Computed values

hybrid DFT (HSE06) run on niobium sulfide (NbS2), As on the S site in a sheet, 1/24 substitution finished: workfunction = 5.61 eV